{"formula": "titanium monosilicide", "sg": "Pnma", "case": "copper at the silicon position", "xc": "LAK + defect scattering theory", "remark": "not checked against measurements; only the initial slope, as a whole at.% may add far less; may not be converged with the cell's size", "orientationally averaged specific residual resistivity (dilute limit) [μΩ cm per at.%]": 58.5}
{"formula": "OsSi", "sg": "Pm-3m", "case": "interstitial O", "xc": "PBEsol + defect scattering theory", "remark": "not checked against measurements; spin-orbit coupling would change it", "specific residual resistivity (dilute limit) [μΩ cm per at.%]": 25.1}